YCo$_3$NiB (P6/mmm) by PBEsol -> density of states within about 0.4 eV of the Fermi energy 1.241 states/eV per atom, formation energy referenced to the P6/mmm phases of YNi$_4$B and YCo$_4$B 9.743 meV atom⁻¹
Si$_4$CGe$_3$ (R3m) by PBEsol -> density of states within about 0.4 eV of the Fermi energy 0.109 states/eV per atom
CoNi$_3$Si$_4$ (Pm) by r2SCAN -> density of states within about 0.4 eV of the Fermi energy 0.268 states/eV per atom
ZrTiSe$_3$Te (Pm), Al$_{\mathrm{Ti}}$, 1 of 4 replaced by r²SCAN+D3(BJ) -> density of states within about 0.4 eV of the Fermi energy 0.215 states/eV per atom
TaMoS$_4$ (P-6m2), N$_{\mathrm{S}}$ (next to 3 Ta), 1 of 16 replaced by PBE+D3(BJ) -> density of states within about 0.4 eV of the Fermi energy 0.326 states/eV per atom
MgLa$_6$In (P1) by PBE -> density of states within about 0.4 eV of the Fermi energy 1.353 states/eV per atom
Pt$_2$Pd$_2$GeSn (Pmmm), In$_{\mathrm{Pd}}$, In doping level: 25% by PBE+SOC -> density of states within about 0.4 eV of the Fermi energy 0.391 states/eV per atom
CaPd$_5$ (P6/mmm), Ti$_{\mathrm{Ca}}$, (0001)-oriented, in-plane biaxial strain of +1.6%, 1 of 6 sites doped by r2SCAN -> density of states within about 0.4 eV of the Fermi energy 0.811 states/eV per atom
B1 niobium monocarbide by PBEsol (remark: doubtful) -> density of states within about 0.4 eV of the Fermi energy 0.358 states/eV per atom
Li$_{11}$Mg (P-6m2), neutral Mg$_{\mathrm{Li}}$ (site 1 of 6), 48-atom simulation cell by PBE -> density of states within about 0.4 eV of the Fermi energy 0.425 states/eV per atom
RuCo$_5$Al$_6$ (P4/mmm), neutral Al$_{\mathrm{Co}}$ (site 2 of 3), 24-atom simulation cell by r²SCAN+rVV10 -> density of states within about 0.4 eV of the Fermi energy 0.333 states/eV per atom, spin polarization near E$_F$ 34.14 %, M$_{tot}$ per cell 2.984 μ_B, largest atomic spin magnetic moment 0.735 μ_B
Cu$_3$PTe$_4$ (I-42m) by r2SCAN -> density of states within about 0.4 eV of the Fermi energy 0.251 states/eV per atom
InW$_3$ (Fm-3m) by PBEsol -> density of states within about 0.4 eV of the Fermi energy 0.828 states/eV per atom
Ta$_3$NbC$_3$ (R3m) by PBEsol -> density of states within about 0.4 eV of the Fermi energy 0.328 states/eV per atom
Ti4NbRuC3N3 (Pm) by LAK -> density of states within about 0.4 eV of the Fermi energy 0.285 states/eV per atom
Hf3Se4Te2 (P-3m1), S substituting for Te, 1 in 8 by LDA -> density of states within about 0.4 eV of the Fermi energy 0.181 states/eV per atom
MoNbS$_2$Se$_2$ (P-6m2) by GFN1-xTB (tight binding) -> density of states within about 0.4 eV of the Fermi energy 0.534 states/eV per atom
Ti3Pd5 (P4/mmm), Mg substituting for Ti (next to 10 Pd and 4 Ti), 1 in 12 by AM05 -> density of states within about 0.4 eV of the Fermi energy 0.794 states/eV per atom
Bi2Pd (I4/mmm), Sb substituting for Bi, under -1.2% of biaxial strain in the (001) plane, 1 in 18 by vdW-DF-C09 -> density of states within about 0.4 eV of the Fermi energy 0.385 states/eV per atom
Ru$_2$WN$_3$ (P3m1), neutral V$_{\mathrm{Ru}}$ (site 1 of 4), 48-atom simulation cell by PBEsol -> density of states within about 0.4 eV of the Fermi energy 0.532 states/eV per atom
YSc$_5$N$_6$ (P-3m1), O$_{\mathrm{N}}$ (site 3 of 3), O doping level: 4.17% by PBE (remark: doubtful) -> density of states within about 0.4 eV of the Fermi energy 0.058 states/eV per atom
TiSi (titanium monosilicide) (Cmmm), Bi$_{\mathrm{Si}}$, 1 of 16 replaced by r2SCAN -> density of states within about 0.4 eV of the Fermi energy 0.587 states/eV per atom
TaV2Co6Ni3 (R-3m) by LAK (remark: doubtful) -> density of states within about 0.4 eV of the Fermi energy 0.576 states/eV per atom, spin polarization near E$_F$ -39.42 %, largest atomic spin magnetic moment 1.393 μ_B
Ti$_3$Ta$_3$Al$_2$C$_4$ (P3m1) by MS2 -> density of states within about 0.4 eV of the Fermi energy 0.305 states/eV per atom
GaAlAsBi (R3m), Zn substituting for Ga, 1 in 7 by PBE -> density of states within about 0.4 eV of the Fermi energy 0.114 states/eV per atom
Ge$_3$C (R3m) by LDA -> density of states within about 0.4 eV of the Fermi energy 0.127 states/eV per atom
LaAg$_2$ (Imma), Cd$_{\mathrm{Ag}}$, 1 of 16 replaced by r2SCAN -> density of states within about 0.4 eV of the Fermi energy 0.754 states/eV per atom
Nb$_6$SiC$_2$N$_3$ (Amm2) by PBE -> density of states within about 0.4 eV of the Fermi energy 0.522 states/eV per atom
rock-salt ScP (Fm-3m), Zr substituting for Sc, 25% Zr by r2SCAN -> density of states within about 0.4 eV of the Fermi energy 0.202 states/eV per atom
TiTaSi$_2$ (P-6m2), neutral V$_{\mathrm{Si}}$, 36-atom simulation cell by r2SCAN -> density of states within about 0.4 eV of the Fermi energy 0.535 states/eV per atom
silicon-II, neutral H$_{\mathrm{i}}$, 32-atom simulation cell by PBEsol -> density of states within about 0.4 eV of the Fermi energy 0.374 states/eV per atom
Ti$_2$IrPtSi$_4$ (Pm) by PBEsol -> density of states within about 0.4 eV of the Fermi energy 0.469 states/eV per atom